DFT results

Ge<sub>2</sub>Au<sub>2</sub>Te<sub>5</sub> (space group No. 156), P3m1 order with 43% unlike pairs | DFT-PBE (remark: doubtful: it includes the strain energy of another functional's geometry) | energy relative to the P-3m1 order with 29% unlike pairs: 9.291 meV/atom
Ge<sub>2</sub>Sc<sub>2</sub>Te<sub>5</sub> (space group No. 164), P-3m1 order with 14% unlike pairs | DFT-PBE (remark: doubtful: it includes the strain energy of another functional's geometry) | energy relative to the P-3m1 order with 29% unlike pairs: -4.064 meV/atom
Sc<sub>2</sub>Pb<sub>2</sub>Se<sub>5</sub> (space group No. 156), P3m1 order with 43% unlike pairs | PET-OMAD-S (machine-learned potential) (remark: doubtful: it includes the strain energy of another functional's geometry) | energy relative to the P-3m1 order with 29% unlike pairs: 27.36 meV/atom
Ge<sub>2</sub>V<sub>2</sub>Te<sub>5</sub> (space group No. 164), P-3m1 order with 43% unlike pairs | DFT-PBEsol (remark: doubtful: it includes the strain energy of another functional's geometry) | energy relative to the P-3m1 order with 29% unlike pairs: -11.22 meV/atom
Hg<sub>2</sub>Sb<sub>2</sub>Te<sub>5</sub> (space group No. 156), P3m1 order with 43% unlike pairs | PBE+D3(BJ) (remark: doubtful: it includes the strain energy of another functional's geometry) | energy relative to the P-3m1 order with 29% unlike pairs: 33.76 meV/atom
Ge<sub>2</sub>As<sub>2</sub>Te<sub>5</sub> (space group No. 164), P-3m1 order with 0% unlike pairs | PET-OMat-S (machine-learned potential) (remark: doubtful: it includes the strain energy of another functional's geometry) | energy relative to the P-3m1 order with 29% unlike pairs: 26.57 meV/atom